DFT results

Task: estimate the HSE06 result for Sn₄Au₂Ni (001) (space group C2/m) (11.5 Å film).
Answer: work function 4.57 eV

Q: What does LDA give for the (100) surface of Sn2MnTe4 (space group C2/m) (13.5 Å film)?
A: The D(E) averaged from about 0.2 eV below to about 0.2 eV above EF is 0.424 states/eV per atom, the DOS spin polarization near EF is 30.10 % and the max. atomic spin moment ms is 3.499 μ_B.

Task: estimate the PBEsol result for Al₄PtPd₉ (space group P1) (far pair) (remark: doubtful: the reference from which the result counts may be unsound).
Answer: E(pair) − E(isolated defects) 0.149 eV

Q: What does vdW-DF-C09 give for WAs (space group Cmcm)?
A: The calculated energy gap is 0.00 eV.

Task: estimate the rVV10 result for ordered Hf₀.₅Zr₀.₂₅Ti₀.₂₅Se₂ (space group C2/m).
Answer: modulus of rigidity (Hill average) 21.93 GPa, Young's modulus (Voigt–Reuss–Hill average) 54.49 GPa and Poisson's ratio (Hill) 0.242

Task: estimate the PBEsol result for a substitutional Ni impurity at the Co site (site 1 of 2) in Al₂PtCo₂IrMn₂ (space group P4̄m2) (1 in 8).
Answer: energy of substitution 0.04 eV

Q: What does GFN1-xTB (tight binding) give for Ge7C (space group Pmm2)?
A: The D(E) averaged from about 0.4 eV below to about 0.4 eV above EF is 0.081 states/eV per atom.

Task: estimate the PBEsol result for Ru₂Zr₃Si₄ (space group C2/m).
Answer: average volume per atom 16.1 A^3/atom

Task: estimate the PBEsol result for a substitutional O impurity at the N site (next to 4 Cr, 1 Ti and 1 Zr) in ZrTiCrN₃ (space group I4mm) (1 in 15).
Answer: cell parameter a 3.081 Å, lattice parameter c 12.78 Å, average distance from the impurity site to the 6 nearest atoms 2.214 Å and lattice volume change on a per-atom basis 0.338 %

Task: estimate the r2SCAN result for ordered Pd₃PtZn₁.₅Cd₀.₅ (space group I4mm).
Answer: bulk modulus B0 173 GPa

Q: What does r2SCAN+SOC give for P substituting for B in Ni3Zn2B (space group C2/m) (1 in 6)?
A: The D(E) averaged from about 0.4 eV below to about 0.4 eV above EF is 0.402 states/eV per atom.

Q: What does HSE12s give for Ir₂TaZr (110) (space group P4/mmm) (4.2 Å film)?
A: The work function is 4.04 eV.

Q: What does r2SCAN give for Cr₂Lu₂CSi₂ (space group Fmmm)?
A: The average volume per atom is 15.2 A^3/atom.

Q: What does mTASK give for a sheet of ScTeI (space group Pmmn) (2 layers)?
A: The electron affinity is 3.71 eV.

Task: estimate the PBEsol result for BiTl₄Na₄Cs₄Sb₃ (space group R3m).
Answer: average volume per atom 38.3 A^3/atom

Q: What does r2SCAN give for ScPo (space group P6₃/mmc)?
A: The cell parameter a is 4.087 Å, the lattice parameter c is 7.770 Å, the crystal density is 7.504 g/cc, the mean nearest-neighbour (NN) spacing is 3.056 Å and the min. internuclear distance is 3.056 Å.
In experiments on ScPo (P63/mmc), a = 4.206, c = 6.92 Å (anti-NiAs type, 298 K).

Q: What does r2SCAN+D3(BJ)-ATM+SOC give for a 2D sheet of TiTe₂ (space group P6₃mc) (3 layers)?
A: The energy of cleavage is 0.34 J m-2.

Task: estimate the r2SCAN result for Ge₃C₂ (space group Imm2).
Answer: average volume per atom 13.7 A^3/atom

Q: What does r2SCAN give for a neutral native Ba interstitial in CuBa₄NaC₂O₁₀ (space group I4̄2m) (36-atom cell, from the pure elements)?
A: The E_form is 2.51 eV.

Task: estimate the r2SCAN result for Y substituting for Zr (next to 10 Ge) in Zr4GaGe7 (space group C2) (1 in 16).
Answer: cell parameter a 5.380 Å, b 5.380 Å, lattice parameter c 15.41 Å, average distance from the impurity site to the 10 nearest atoms 2.959 Å and lattice volume change on a per-atom basis 0.950 %

Q: What does HISS give for a neutral vacant Os site in OsScGe (space group P6̄2m) (27-atom cell)?
A: The D(E) averaged from about 0.4 eV below to about 0.4 eV above EF is 0.224 states/eV per atom.

Q: What does PET-OMat-S (machine-learned potential) give for a substitutional Ta impurity at the vanadium site in Ni₃VSe₄ (space group P4̄3m) (1 in 4)?
A: The energy of substitution is 0.24 eV.

Q: What does DD-RSH-CAM give for a substitutional S impurity at the Se site (6-fold site) in AgScSe₂ (space group R3m) (1 in 14)?
A: The calculated maximum bandgap in the neighbourhood of the Fermi energy is 2.079 eV and the calculated E_LUMO − E_HOMO is 2.079 eV.

Q: What does HSE06 give for a substitutional Nb impurity at the Ge site in Mg₂GeO₄ (space group Imma) (1 in 4)?
A: The calculated maximum bandgap in the neighbourhood of the Fermi energy is 2.798 eV, the calculated E_LUMO − E_HOMO is 1.518 eV, the net spin magnetization integrated over the cell is 0.999 μ_B and the max. atomic spin moment ms is 0.762 μ_B.
Measurements on Mg2GeO4 (spinel, Fd-3m) find an optical gap of 5.1 eV (film, spectroscopic ellipsometry).